When tetragonal (P42/nmc) ZrO2 with Ca on 3.12% of the cation sites and compensating vacancies on 1.56% of the O sites (clamped to the polar phase's (001) plane at 0% biaxial strain, in its own lowest orientation, one quasi-random Zr31CaO63 cell) is calculated with r²SCAN+rVV10 (remark: this method missed its lab check), the relative energy (polar Pca2_1 film = 0) is 21.0 meV per formula unit.